formula & space group & system & theory & remark & result \\
\hline
C-type yttrium(III) oxide & - & Bi$_{Y}$ center, charge +1, spin 1/2, on the Y site with 6 O at a mean 2.28 Å, about S6 symmetry, nucleus: Bi with 6 O at 2.25 to 2.26 Å, part of the defect and with the most spin & DFT-HSE06 & this charge is never the stable one; the isotropic part lacks core polarization & ²⁰⁹Bi hyperfine tensor eigenvalue smallest in magnitude 26644 MHz; ²⁰⁹Bi hyperfine tensor eigenvalue middle in magnitude 26644 MHz; ²⁰⁹Bi hyperfine tensor eigenvalue largest in magnitude 26652 MHz \\
metal-ferroelectric-metal stack of (001)-oriented P4mm PbZr$_{0.5}$Ti$_{0.5}$O$_{3}$ and Au(001) electrodes at zero bias & - & 16 cation planes thick, ending in (Zr,Ti)O2 below and PbO above, ordered alloy, fcc Au strained to fit the film, abrupt single-domain model & RPBE on r²SCAN+rVV10 geometries & not checked against measurements; sensitive to the k-mesh; such voltages were far off in lab checks, mostly with the wrong sign & top-minus-bottom electron barrier asymmetry at D = 0, expressed as a voltage 0.32 V \\
(2×2) reconstruction of clean GaAs(111)A & - & reaction H2S(g) → SH* + H* (dissociative adsorption; SH goes to the Ga atom and H to the As atom) at two bonded surface atoms (bare Ga and bare As), A = 1.66 nm² per surface cell & rev-vdW-DF2//r²SCAN+rVV10 & not checked against measurements & precursor-state adsorption energy before reaction (negative = bound) -0.36 eV; reaction energy relative to the separated reactants -0.45 eV \\
antipolar orthorhombic (Pbca) Hf0.75Zr0.25O2 with Y on 12.5% of the cation sites and compensating vacancies on 3.12% of the O sites & - & stress-free, one quasi-random Hf21Zr7Y4O62 cell & DFT (LDA) & not checked against measurements & relative energy (polar Pca2_1 phase = 0) -1.2 meV per formula unit \\
amorphous gallium zinc oxide with an atomic Ga:Zn ratio of 1:2 & - & O atom (bonded to 1 Ga and 3 Zn; 3.19 Å from the defect) at an O vacancy holding one H (charge +1; as H on metal; the missing O was bonded to 4 Zn; nearest metals Zn at 1.7 Å, Zn at 2.0 Å, Zn at 2.2 Å, Zn at 2.7 Å and Zn at 3.2 Å) & LAK on r²SCAN geometries & such values missed their lab check; a learned potential made the glass & ¹⁷O quadrupole coupling C_Q (eQV_zz/h) 3.08 MHz \\
saddle point for breaking the Zr-O bond of the Zr(OH)$_{3}$-OZr(OH)$_{3}$ cluster (ZrO$_{2}$ model) by the OH⁻ anion in water & - & 6 further explicit waters, etchant at 1 mol/L, hydrolysis; at this point: Zr-O breaks & B3LYP-D4/C-PCM & - & Zr-O bond distance (bond to the leaving group) 3.259 angstrom; imaginary frequency (absolute value) 87 1/cm \\
amorphous fluorinated silicon oxide (SiOF) with 7 at.% fluorine (simulation cell Si$_{36}$F$_{8}$O$_{68}$) & - & reaction Si-F + H2S → Si-SH + HF of one molecule with one Si-F bond, at one 1.58 Å bond picked as typical, with the attacked Si bonded to F at 1.58, O at 1.60, O at 1.62 and O at 1.62 Å, and the leaving F to 1 Si, with the molecule beside it, before it reacts & r²SCAN+rVV10 & the glass is a bond-switching model & attacked-Si Bader charge 3.28 e; Bader charge on the leaving F atom -0.85 e; net Bader charge on the reacting molecule's S 0.10 e; Bader charge of the transferred hydrogen -0.03 e \\
Mo$_{3}$Al & Pm-3n, cubic & freestanding 0.64-nm-diameter nanowire oriented along the [110] direction, periodic Al$_{4}$Mo$_{11}$ cell of 15 atoms, current parallel to the wire, at 300 K & PBEsol + non-self-consistent spin-orbit coupling on rescaled r²SCAN geometries & not checked against measurements & ballistic electrical conductance for a chemical potential shift of -0.2 eV 1.80 G₀; ballistic electrical conductance for a chemical potential shift of -0.1 eV 1.27 G₀; ballistic electrical conductance for a chemical potential shift of +0.1 eV 2.47 G₀; ballistic electrical conductance for a chemical potential shift of +0.2 eV 2.63 G₀ \\